Calculated properties

DFT-HSE06 run on Na₃PTe₄ (space group I-43m) finished: theoretical minimum direct band gap = 0.468 eV
B3PW91 run on AgVO₃ (space group Cm) finished: theoretical minimum direct band gap = 3.841 eV